DFT results

1. orthorhombic Fe₃Mn₅Pt₈ [No. 38]: PBEsol (remark: not the ground state) mean atomic volume 14.0 Å^3/atom
2. trigonal AlB₃N₂P₂ [No. 156]: rev-vdW-DF2 mean atomic volume 13.6 Å^3/atom
3. monoclinic SrNb₂C₂ [No. 10], (010) in-plane biaxial strain of -2%: PBEsol mean atomic volume 16.6 Å^3/atom
4. rhombohedral Ta₄WC₅ [No. 166], (0001) in-plane biaxial strain of +1.5%: MACE-MPA-0 (machine-learned potential) mean atomic volume 11.2 Å^3/atom